Task: estimate the HSE06 result for the (010) surface of SrZrO3 (space group Pnma) (ending in SrO over O, from the bulk band edges).
Answer: electron affinity -0.2 eV

Task: estimate the HSE06 result for As on Si's site next to interstitial O in alpha-quartz SiO2 (space group P3221).
Answer: metastable (-/2-) CTL above the VBM 7.14 eV and metastable (-/2-) CTL below the CBM 0.65 eV

Task: estimate the r²SCAN+rVV10 result for Ca2YGaTe5(010) (space group Cmc21) (Te termination above Te).
Answer: Δz of surface Te (positive away from the slab center) -0.17 Å

Q: What does HSE06 give for a vacancy of Si next to a vacancy of Si in 4H-SiC (space group P63mc) (remark: v_Si–v_Si(0) can rearrange into a lower defect; v_Si can rearrange into a lower defect)?
A: The association energy (Fermi energy at the valence band edge, positive means attraction) is 0.51 eV, the association energy (Fermi energy at mid-gap, positive means attraction) is -0.04 eV and the association energy (neutral defects, positive means attraction) is 0.51 eV.

Q: What does r²SCAN with HSE06 band edges give for Mn on Zr's site in Ba2Zr7O16 (space group R-3) (site 3a at 0 0 0)?
A: The (0/-) CTL above the VBM is 2.94 eV, the (0/-) CTL below the CBM is 2.48 eV, the (-/2-) CTL above the VBM is 3.44 eV and the (-/2-) CTL below the CBM is 1.99 eV.

Task: estimate the r2SCAN result for Al7BN8(021) (space group Cm) (Al3BN4 termination above Al4N3, from the bulk band edges).
Answer: electron affinity 2.5 eV

Q: What does r²SCAN with HSE06 band edges give for a missing H atom (V_H) in Ba(ClO3)2·H2O (space group C2/c) (in equilibrium with the phases into which the crystal would decompose)?
A: The defect formation energy at the valence band maximum (q = +1) is 0.21 eV, the defect formation energy at the valence band maximum (q = 0) is 1.56 eV and the defect formation energy at the valence band maximum (q = -1) is 4.58 eV.

Q: What does HSE06 give for Ca3Al2O6(001) (space group I4/mmm) (O termination above Ca, from the bulk band edges)?
A: The VBM depth below vacuum is 5.1 eV.